Calculated properties

[optPBE-vdW] Zr6GaBi2 (P-62m), (10-10) surface, 19.9 Å film: DOS within ~0.2 eV of EF = 0.774 states/eV per atom
[HSEsol] ScZrIn (P63/mmc, #194), Sn_{In}, 1 in 12 (remark: doubtful: the cells may differ in a second way, such as a distortion that only some of them made, so their differences needn't come from the stated change): DOS within ~0.4 eV of EF = 0.777 states/eV per atom
[PBEsol+DMFT] BaVNiAs2(100) surface (I-4m2, #119), 4.0 Å film: calculated E_gap = 0.0 eV
[r2SCAN] Ti5Rh3 (P63/mcm, #193), neutral V_{Rh}, 32-atom cell: DOS within ~0.4 eV of EF = 1.168 states/eV per atom
[HSE06] ScPt2Zn3 (P6/mmm, #191), neutral V_{Sc}, 36-atom cell, from the pure elements (remark: doubtful: it includes the strain energy of another functional's geometry): defect formation enthalpy ΔHf = 4.3 eV
[PBEsol] Al5NP4 (I-4, #82), neutral V_{Al} (next to 1 N), 30-atom cell, from the pure elements: defect formation enthalpy ΔHf = 4.8 eV
[r2SCAN+D3(BJ)] Ag3I2ClBr6 (C2/m) (remark: doubtful: it includes the strain energy of another functional's geometry): alloy formation enthalpy from the C2/m parent compounds AgIBr2 and AgClBr2 = 4.646 meV/atom
[r2SCAN] Pd5Cu3 (Cmmm, #65), Li_{Cu} (next to 2 Cu and 10 Pd), 1 in 12: energy of substitution = -0.7 eV
[r2SCAN] BaZn3Ga (I4mm, #107), neutral V_{Ga}, 25-atom cell: average displacement of first-nearest-neighbor atoms away from the defect site = 0.510 Å, maximum host-atom displacement = 0.549 Å
[AM05] TlTaSe3(001) surface (Pnma, #62), 22.1 Å film: conduction band minimum below the vacuum level = 4.7 eV
[HSE06] Rb2K2Ag2AsP (Pm, #6): alloy formation enthalpy from the P21/m parent compounds RbKAgP and RbKAgAs = 0.680 meV/atom
[HSE06+D3(BJ)] TiAsS4 (P2/m) (remark: doubtful: it includes the strain energy of another functional's geometry): E_f = -0.8 eV atom⁻¹
[HISS] TiNbCN (I41md), Ta substituting for Nb, 1 in 8: DOS within ~0.4 eV of EF = 0.244 states/eV per atom
[PBEsol] Ba2TiSe4 (I4/mmm, #139) (remark: without LO-TO splitting): highest Γ-point phonon frequency = 236 cm⁻¹
[PBEsol] La4SeS3O4 (Cm, #8): alloy formation enthalpy from the Cmce parent compounds LaSO and LaSeO = 3.848 meV/atom
[LDA] FeCo4Ni8(001) surface (C2/m, #12), 10.1 Å film: workfunction = 4.2 eV
[MACE-MPA-0+D3(BJ) (machine-learned potential)] Mo2S2SeTe (Cm), sheet, 1 layer: E_f = -0.6 eV atom⁻¹
[HSE06] BeSe, 2D form: conduction band minimum below the vacuum level = 2.4 eV
[r2SCAN] CaPdGa11 (P-1, #2), neutral V_{Ga} (10-fold site), 26-atom cell, from the pure elements (remark: doubtful): defect formation enthalpy ΔHf = -0.3 eV
[HSE06] Ti2WSi2(100) surface (P4/mbm, #127), 9.7 Å film: calculated E_gap = 0.0 eV
[HSE06] ZrCoCu2(100) surface (I4/mmm, #139), 7.2 Å film: DOS within ~0.2 eV of EF = 0.421 states/eV per atom
[HISS] LiPtPd2 (Cmmm, #65): volume = 14 Å^3/atom
[r2SCAN+SOC] Ru2CuAl3 (Pmma, #51): DOS within ~0.4 eV of EF = 0.508 states/eV per atom
[PBEsol] PdAu8, (110)-oriented slab, about 12 Å thick ({100} on the underlying cubic axes), with Li for the outermost Au: DOS within ~0.2 eV of EF = 0.309 states/eV per atom
[HSEsol] hübnerite (MnWO4), neutral V_{W}, 24-atom cell: calculated maximum gap around the Fermi energy = 1.713 eV, calculated energy gap between occupied and unoccupied states = 1.713 eV, total spin moment ms of the cell = 14 Bohr magnetons, largest local magnetic moment (spin contribution) = 3.841 Bohr magnetons
[MACE-MPA-0 (machine-learned potential)] Sc4CP2 (Pbam, #55): volume = 18 Å^3/atom
[r2SCAN] Sc4Sb4Se3S (I4mm, #107): volume = 23 Å^3/atom
[PBEsol] Ca4PtAu, (001)-oriented slab, about 11 Å thick (on the ordered crystal's own axes), with Eu for the outermost Ca: workfunction = 2.8 eV
[PBEsol] perovskite KTaO3, Sn_{Ta}, 1 in 8 (remark: doubtful): total spin moment ms of the cell = 0.308 Bohr magnetons, largest local magnetic moment (spin contribution) = 0.028 Bohr magnetons
[mBJ] Mg3ZnC4N8 (R-3m, #166): effective mass of electrons = 0.72 m0
[HSE06] BaPdTe (P63/mmc, #194): calculated maximum gap around the Fermi energy = 0.648 eV, calculated energy gap between occupied and unoccupied states = 0.648 eV
[r2SCAN] Rh2CoAl (P3m1), (11-20) surface, 6.7 Å film: magnetization M = 0.7 Bohr magnetons per atom